We ran BEEF-vdW on a film with its surfaces parallel to the (100) planes of La<sub>3</sub>Pd (thickness: approx. 7 Å) and found that its electronic DOS in a window of about ±0.2 eV centered on the Fermi energy is 1.369 states/eV per atom. We ran HSE03 on the (100) facet of Sc<sub>5</sub>PSe<sub>4</sub> (space group I4/m) (film 17.0 angstroms in thickness) and found that its electronic DOS in a window of about ±0.2 eV centered on the Fermi energy is 0.505 states/eV per atom.